Simulation summary

Task: estimate the r²SCAN result for tetragonal NaInSe$_2$ in No. 122.
Answer: formation energy -1.0 eV per atom

Q: What does r²SCAN+rVV10 give for rhombohedral LuBiTe$_3$ in No. 160?
A: The formation energy is -0.9 eV per atom.